Simulation summary

InGaZnO₄ (amorphous), O atom (neighbours Ga at 1.96 Å (which has 4 O), Ga at 2.00 Å (4 O), Ga at 2.02 Å (5 O), In at 2.17 Å (5 O); 2.41 Å from the defect) at an O vacancy (charge +2; the missing O was bonded to 1 In, 2 Ga and 1 Zn; nearest metals In at 2.3 Å, Zn at 2.3 Å, Ga at 2.4 Å, Ga at 2.7 Å and Ga at 2.9 Å), 1 eV broadening applied, energy calibrant: measured ZnO peak by r²SCAN with half a core hole (remark: not checked against measurements; a learned potential made the glass; includes a lasting rearrangement of the glass) -> maximum cross-section σ_max of the 1st of 3 O K-edge absorption peaks 1.34 Mb, O K-edge absorption cross section at the 2nd of 3 peaks 1.12 Mb, O K-edge absorption cross section at the 3rd of 3 peaks 0.52 Mb